compound	symmetry	method	calculated bandgap [eV]
Zn₂SiSe₄	I4̄2m, no. 121	HSE06	3.23